DFT results

| Formula | Case | Theory | Remark | Distance from the C atom to its nearest neighbour, O (charge +6) [Å] | Displacement of the C atom from the lattice site (charge +6) [Å] |
|---|---|---|---|---|---|
| ZnO | C-for-O substitution | hybrid DFT (HSE06) | this charge state isn't settled | 1.28 | 2.13 |